Computed values

orthorhombic Hf1 S4 Sc2 (space group Cmmm), neutral S vacancy (4-fold site), 28-atom cell, from the pure elements by HSE06 (remark: doubtful: it includes the strain energy of another functional's geometry) => formation energy E_f 4.2 eV
rhombohedral Cd4 Hg3 S6 Se1 (space group R3m), neutral Cd vacancy (site 2 of 4), 42-atom cell, from the pure elements by BEEF-vdW (remark: doubtful: it includes the strain energy of another functional's geometry) => formation energy E_f 3.6 eV